{"compound": "hcp scandium", "space_group": "P63/mmc", "system": "at p = 4 GPa", "method": "PBEsol", "change in cell volume [%]": -6.102}